Computed values

Within optB86b-vdW, antiparallel bilayer PtSe2 sliding from AbC AcB to AbC BaC stacking (out-of-plane pressure of 1 GPa, stacking labeled bottom to top, anions in uppercase) (remark: not checked against measurements; sensitive to the choice of valence shells) is found to have a sliding energy barrier of 40.78 meV per unit cell, an energy barrier per unit area for interlayer sliding of 3.422 meV/Å^2 and a maximum interlayer shear stress of 806 MPa.

Within ωB97M-V/C-PCM//B3LYP-D4, the HF2⁻-induced splitting of the Y–O bond in a water-solvated yttrium silicate cluster (Y(OH)2(H2O)-OSi(OH)3) (extra explicit waters: 3, etchant: 1 M, path: new group binds to the metal first) (remark: this method missed its lab check; includes the metal's uptake of water; the metal may hold too few waters; forms with a further bridge, which can be much lower, were left out) is found to have a relative Gibbs energy of the pre-reactive complex (25 °C, separated reactants as zero) of -101.9 kJ mol⁻¹, a free energy of the Y–F bond-forming transition state TS1 relative to the isolated reactants at 25 °C of -97.1 kJ mol⁻¹, a free energy of intermediate 1 (bond not yet cleaved, new ligand other than water bound to the metal) at 25 °C with respect to the separated reactants of -135.7 kJ mol⁻¹, a Gibbs free energy of TS2 (Y–F bond formation) relative to the separated reactants at 25 °C of -97.5 kJ mol⁻¹, a free energy of intermediate 2, with the bond unbroken and a new non-aqua ligand on the metal centre, relative to the isolated reactants at 25 °C of -155.7 kJ mol⁻¹ and a TS3 Gibbs energy vs. free reactants (2 H transfers, 25 °C) of -135.8 kJ mol⁻¹.

the reactant-complex minimum on the gas-phase potential energy surface for the oxidative addition Pt(CH3)2 + NH3 → PtH(CH3)2(NH2) (multiplicity = 1) was studied in r2SCAN-D4//ωB97X-D3(BJ) (remark: not checked against measurements), where its ΔH(298 K) relative to separated reactants equals -88.9 kJ mol⁻¹.

a C vacancy in a stack of monoclinic HfO2(001) between Ti3AlC(001) electrodes (2.0 Å deep in the electrode from interface 1, site with 6 Ti nearest neighbours, areal density 7.5×10¹³ cm⁻²) was studied in LAK (remark: one site in one model; not checked against measurements), where its formation energy at the electrode's Fermi level (against graphite) equals 1.70 eV.

The reaction Ru(EtCp)2 → C14H17Ru* + H* (by C-H scission, on the surface's metal atoms; Ru(EtCp)2 = bis(ethylcyclopentadienyl)ruthenium) at a full inhibitor layer of 1,3-dimethylimidazol-2-ylidene (bound by IMe → C5H7N2* + ½ H2; 3.4 per nm²) on clean TiN(100) (slab cell with a surface area of 1.78 nm²) was studied in rev-vdW-DF2//r2SCAN+rVV10 (remark: not checked against measurements; other bonds change too), where its ΔE, separated reactants → adsorbed products equals 0.52 eV.

wurtzite-type AlN with yttrium on 8.33% of the cation sites, segregated to every second (0001) plane (unstrained single-domain Al44Y4N48 supercell) was studied in r2SCAN+rVV10 (remark: not checked against measurements), where its elastic stiffness coefficient c11 (Voigt notation) equals 358 GPa, its elastic stiffness coefficient c12 (Voigt notation) equals 141 GPa, its elastic stiffness coefficient c13 (Voigt notation) equals 113 GPa, its elastic stiffness coefficient c33 (Voigt notation) equals 342 GPa and its elastic stiffness coefficient c44 (Voigt notation) equals 107 GPa.

Within r2SCAN + Boltzmann transport with a constant mean free path, Nb4CuSi in P4/mcc, No. 124 (geometry optimized at the r²SCAN level) (remark: not checked against measurements) is found to have a transverse orbital magnetoresistance Δρ/ρ at Bλ = 100 T nm (averaged over three axes) of 3.6 %, a transverse orbital magnetoresistance Δρ/ρ at Bλ = 1000 T nm (averaged over three axes) of 62 %, a longitudinal orbital MR ratio [ρ(B) − ρ(0)]/ρ(0) at Bℓ = 100 T nm, three-axis mean of 1.2 % and a longitudinal orbital MR ratio [ρ(B) − ρ(0)]/ρ(0) at Bℓ = 1000 T nm, three-axis mean of 18 %.

Within harmonic transition-state theory on RPBE//rev-vdW-DF2, the H-transfer step from adsorbed HCN to the W(110) surface, HCN* → CN* + H* is found to have a log₁₀ of the forward rate constant kf (s⁻¹) at 200 °C of 1.5, a log₁₀ of the forward rate constant kf (s⁻¹) at 300 °C of 3.6, a log₁₀ of the forward rate constant kf (s⁻¹) at 400 °C of 5.1, a lg(k_rev/s⁻¹) at 300 °C, site-normalised, unit coverages of 2.4 and a log10 of the probability of reaction per surface impingement from the gas at 300 °C of 0.0.

the wet-chemical oxidation of the Si-H bond in a Si(GeH3)2(OH)-H cluster representing SiGe by aqueous HO2⁻ (3 additional explicit water molecules, 1 M etchant, stepwise oxidation) was studied in ωB97M-V/C-PCM//B3LYP-D4 (remark: this method missed its lab check; probably too high, as this functional overestimates saddles with a long O-O bond), where its free energy of the second transition state (H–O bond forming, Si–H and O–O bonds breaking, hydrogen transfer) with respect to the isolated reactants at 25 °C equals 48.5 kJ mol⁻¹.

*SiH2CH2CHCH2 → *SiHCH2CHCH2 + *H on NiSi2(111) (Si-terminated) was studied in rev-vdW-DF2 (remark: this method missed its lab check; the saddle is mainly another motion than the bond's breaking), where its intrinsic activation energy of the surface step, from the adsorbed reactant equals 0.60 eV.

Within harmonic transition-state theory on rev-vdW-DF2, conversion of surface-bound cyclo[C(CH2CH3)(O)CHCHCHCHCH] to cyclo[C(CH2CH3)(O)CHCCHCHCH] by O adatoms, with OH* as co-product, on Ru(0001) (remark: this method missed its lab check on barriers) is found to have a 200 °C forward rate constant per site at unit coverages, log10(k/s⁻¹) of -3.6, a 300 °C forward rate constant per site at unit coverages, log10(k/s⁻¹) of -0.7, a 400 °C forward rate constant per site at unit coverages, log10(k/s⁻¹) of 1.4 and a lg(k_rev/s⁻¹) at 300 °C, site-normalised, unit coverages of 7.3.

Within ωB97X-D3(BJ), gaseous Y(OH)3⁻ (doublet, anion of: trihydroxoyttrium) (remark: a structure keeps a stray imaginary mode) is found to have a center-to-ligand Y-O separation of 2.067 Å and a θ_O-Y-O of 112 deg.

Te-site N (N(Te)) in rhombohedral Sb2Te3 in R-3m, No. 166 (6c Wyckoff site, 3 Sb neighbors, mean distance 3.00 Å) was studied in HSE06 + a hydrogenic model with r2SCAN's band mass (remark: an unsure finite-size correction; spin-orbit coupling matters here, and is left out; this method missed its lab check), where its (0/−) charge transition level above the VBM equals 0.00 eV and its (0/−) charge transition level below the CBM equals 0.43 eV.

Within r2SCAN-D4//PBE0-D3(BJ), the gas-phase reaction AlMe3 + H2O → AlMe2(OH) + CH4 (remark: not checked against measurements; the reactants first form a complex; the barrier from the reactants' complex may be much higher) is found to have a one-step activation enthalpy at 298 K relative to the separated reactants of -31.8 kJ mol⁻¹.

Within r2SCAN on HSE06 geometries, the As–As complex (As(Si)–As(Si)) in α-quartz SiO2 in P3221, No. 154 (charge +1, spin 1/2, about C1 symmetry, nucleus: As with 4 O at 1.71 to 2.00 Å, part of the defect and with the most spin) (remark: this charge is never the stable one; the isotropic part lacks core polarization; in a test radical the isotropic part was over 25% off the all-electron value) is found to have a ⁷⁵As isotropic hfcc of 4234 MHz and a ⁷⁵As dipolar hyperfine coupling A_dip (A∥ = A_iso + 2A_dip) of 86.0 MHz.

the aqueous cleavage of the Si-N bond of Si(SiH3)(NH2)2-NHSiH3 (a cluster model of silicon-rich nitride) by water (helped by H3PO4) (with 3 extra explicit water molecules and 1 M etchant, via an associative route other than the lowest route identified) was studied in LC-ωPBE-D3(BJ)/SMD//B3LYP-D4 (remark: this method missed its lab check; ωB97M-V's Si-N barriers are far below those from measured etch rates), where its ΔG‡(25 °C, largest rise from reactants or any earlier minimum) equals 63.8 kJ mol⁻¹.

Within r2SCAN+rVV10//rev-vdW-DF2, the reaction CCHCH2CHCCH2CH2CO* → CCHCH2CHCCHCH2CO* + H* on Ir(111) (remark: not checked against measurements) is found to have an energy of reaction with all species adsorbed separately of -0.16 eV.

Within PBEsol ΔSCF on HSE06 geometries, an O atom (bonded to 3 Al at 1.81 to 1.85 Å; 2.6 Å from the defect's centre; 5.0 Å into the amorphous Al2O3 from the interface at the Ga face (0001) of GaN) at an O vacancy (charge +2; 3.6 Å into the amorphous Al2O3 from the interface at the Ga face (0001) of GaN) in a stack of Al2O3 film on the GaN(0001) substrate (remark: atoms' shifts narrowly missed their lab check; one small model of the interface; the glass has partly ordered; includes a wider rearrangement of the stack) is found to have an O 1s BE shift vs. the same atom without the defect of 1.30 eV, an initial-state term of ΔEB(O 1s) relative to the same atom in the defect-free model of 1.33 eV and a screening part of the defect-induced O 1s core-level shift (same atom, with vs. without the defect) of -0.03 eV.

One HCl molecule in low-k organosilicate glass (SiCOH) with a 1:3 CH3:Si ratio (Si30C10O55H30 supercell) (most stable site in a single supercell, center 2.58 Å from the nearest unperturbed host atom, shortest guest–host distance d(H–O) = 1.78 Å, static) was studied in r2SCAN+rVV10 (remark: the glass is a bond-switching model), where its net charge of the molecule from Bader analysis equals -0.02 e, its intramolecular bond length equals 1.304 Å, its maximum host-atom displacement equals 0.18 Å and its energy cost of deforming the glass equals 0.04 eV.

Within r2SCAN, magnesium-doped HfO2 in the polar Pca2_1 phase, Mg on 3.12% of cation sites with compensating V_O on 1.56% of O sites (biaxially strained (-1%) (111) film, single Hf31MgO63 SQS, coherent polarization reversal, O-crossing path through Pbcm (cation planes traversed)) (remark: not checked against measurements) is found to have a transition-state energy for polarization switching, relative to the initial polar state of 167.2 meV per formula unit, an energy offset of the reversed-polarization state from the starting state, without dopant migration of 0.5 meV per formula unit and a switched charge density along c divided by two (Ps) of 67.1 μC cm⁻².

Within ωB97M-V/SMD//B3LYP-D4 with 12 explicit outer waters, the aqueous equilibrium [TaO(OH)4(H2O)]⁻ + C6H8O7 ⇌ [Ta(C6H5O7)(OH)3]⁻ + 3 H2O (ligand, in any protonation state: citrate) (remark: not checked against measurements, and ωB97M-V/SMD's mean absolute error on binding constants is 1.8 log units) is found to have a base-10 logarithm of the equilibrium constant at 25 °C of 14.7 and a standard reaction Gibbs energy at 25 °C of -83.8 kJ mol⁻¹.

The reaction Ge2H6 → GeH2(GeH3)* + H* on p(2×2) asymmetric-dimer structure of clean Si(100) (1.18 nm² periodic slab, gas held at 10 Pa) was studied in transition-state theory on HSE06-D3(BJ)//r2SCAN+rVV10 (remark: r2SCAN+rVV10 missed its lab check on sticking probabilities; a lower path may exist; with estimated vibrations), where its log10 of the site-normalised net rate (s⁻¹) at 150 °C, parallel reactions not considered equals 4.3, its log10 of the site-normalised net rate (s⁻¹) at 250 °C, parallel reactions not considered equals 4.3, its log10 of the site-normalised net rate (s⁻¹) at 350 °C, parallel reactions not considered equals 4.2 and its log10 of the site-normalised net rate (s⁻¹) at 450 °C, parallel reactions not considered equals 4.2.

Within PBE0-D3(BJ)//ωB97X-D3(BJ), the process BHI(g) + e⁻ → BH(g) + I⁺(g) + 2e⁻ (remark: not checked against measurements) is found to have a minimum energy thermochemically required for the reaction at 0 K of 13.56 eV.

hexagonal ZnO (P63mc) in which Ge substitutes for 1.39% of the Zn (dopant concentration 5.9×10²⁰ cm⁻³) (periodically repeated neutral dopants, lattice constants fixed at the undoped r2SCAN values, no SOC) was studied in TASK on r2SCAN geometries (remark: not checked against measurements), where its shift of the valence band maximum on doping, referenced to the host atomic cores equals -0.017 eV, its unfolded spectral weight of the valence band maximum equals 94 %, its Ge-projected weight of the valence-band edge equals 0.0 %, its change in CBM energy due to doping, with the host atom cores as reference equals -0.158 eV, its CBM spectral weight equals 95 % and its CBM weight on Ge equals 2.6 %.

Within ωB97X-D3(BJ), gaseous Hf(MeCp)Me⁺ (doublet, cation of: methyl(methylcyclopentadienyl)hafnium) is found to have a shortest Hf–C bond length (central atom to ligand) of 2.161 Å, a maximum Hf–C distance (central atom to ligand) of 2.446 Å and a C-Hf-MeCp angle of 113 degrees.

HCl + GeH(OH)(GeH3)2 → H2O + GeHCl(GeH3)2 (in water) (1 M in pure H2O, no dissociation, no explicit solvent waters) was studied in LC-ωPBE-D3(BJ)/SMD//B3LYP-D4 (remark: checked against only a few measurements), where its change in Gibbs energy on reaction at 25 °C equals -55.6 kJ mol⁻¹.

Within r2SCAN+rVV10//rev-vdW-DF2, SiH4* → SiH3* + H* on Si-terminated tetragonal MoSi2(112) with 16.9 preadsorbed Si atoms/nm² (lateral cell area: 1.24 nm²) (remark: the same calculation in rev-vdW-DF2 missed its lab check on clean surfaces' barriers; the surface itself rearranges; the layer rearranges into a lower form than its reference; the layer has a lower arrangement that the search missed; counts from the reactant's rearranged layer) is found to have an intrinsic activation energy of the surface step, from the adsorbed reactant of 0.45 eV and a reverse Ea relative to isolated adsorbed products of 1.98 eV.

An O atom (bonded to 3 In; 2.94 Å from the defect) at interstitial H (charge +1; as a hydroxyl; nearest metals In at 2.6 Å, In at 2.7 Å, Ga at 2.9 Å, In at 3.0 Å and Ga at 3.1 Å) in amorphous 3:1:2 indium-gallium-zinc oxide was studied in LAK on r2SCAN geometries (remark: such values missed their lab check; a learned potential made the glass), where its ¹⁷O C_Q equals 4.15 MHz.

Within r2SCAN-D4//ωB97X-D3(BJ), the gas-phase dissociative electron attachment e⁻ + GeF(OH)2 → Ge(OH)2⁻ + F (remark: not checked against measurements) is found to have a minimum energy thermochemically required for the reaction at 0 K of 3.12 eV.

Within r2SCAN+rVV10, a surface Mo atom (bonded to 10 Mo, and to Mo and Cl of the adsorbate; 0.1 Å above the adsorbate-free surface's top heavy atom; one of 2 alike) beside reacted MoOCl4 (split into ClMoO (on Mo) and 3 × Cl (on Mo)) on bare Mo(110) (coverage 0.89 per nm²) (remark: other products may be lower) is found to have a Mo-Mo bond length (min) of 2.72 Å, a max. Mo-Mo bond distance of 3.21 Å, a molybdenum–molybdenum bond length to the adsorbed species of 2.51 Å and a bond length between surface Mo and adsorbate Cl of 2.66 Å.

Within r2SCAN on HSE06 geometries, N-site As (As(N)) in wurtzite AlN (charge +3, spin 1/2, about C1 symmetry, nucleus: Al with 3 N at 1.82 to 1.85 Å and 1 As at 2.51 Å, 2.51 Å from the atom with the most spin) (remark: the isotropic part lacks core polarization) is found to have a ²⁷Al Fermi contact coupling A_iso of 1.06 MHz and a ²⁷Al anisotropic hyperfine constant b (A∥ = a + 2b) of 6.00 MHz.

Within r2SCAN, an O atom (bonded to 2 In and 1 Ga; 3.44 Å from the defect) at an O vacancy (charge +2; the missing O was bonded to 1 In and 2 Ga; nearest metals In at 2.3 Å, Ga at 2.5 Å, Zn at 2.9 Å, Ga at 3.1 Å and Ga at 3.5 Å) in InGaZnO4 (amorphous, low density, 5.53 g/cm³) (remark: not checked against measurements; a learned potential made the glass; without the cell's charged background, about 0.2 eV higher per unit of positive charge; with the core hole its sign may differ) is found to have an initial-state ΔBE(O 1s) vs. the O mean in the defect-free film of 0.05 eV and an O 1s binding energy shift in the initial-state approximation, relative to the same atom without the defect of 0.00 eV.